Calculated properties

indium aluminum oxide (InAl3O6) (No. 146), biaxially strained by +0.75% in the (10-10) plane by PBEsol => V/N 9.6 A^3/atom
gallium aluminum nitride (Ga3AlN4) (No. 215), -1% [111] uniaxial strain by rSCAN => V/N 11.3 A^3/atom